First-principles data

formula  case  method  remark  result
gaseous CoCl2(NCMe)  name: (acetonitrile)dichlorocobalt  ωB97X-D3(BJ)  -  Co–Cl distance (center to ligand) 2.158 Å; Co-N internuclear distance 2.050 Å; Cl–Co–Cl angle 149 degrees; smallest ∠(Cl–Co–N) 104 degrees; maximum Cl-Co-N angle 107 degrees
amorphous In-Ga-Zn-O (In:Ga:Zn = 5:1:3)  O atom (bonded to 3 In and 1 Zn; 3.56 Å from the defect) at interstitial H (charge +1; as a hydroxyl; nearest metals In at 2.5 Å, In at 2.5 Å, In at 3.0 Å, In at 3.0 Å and In at 3.0 Å)  LAK on r2SCAN geometries  such values missed their lab check; a learned potential made the glass  ¹⁷O quadrupolar coupling constant C_Q 2.52 MHz